Computed values

DFT-PBEsol gives Ga2PAs [No. 8] a d_min(P–first shell) of 2.334 Å and a longest P bond length in the first coordination shell of 2.388 Å.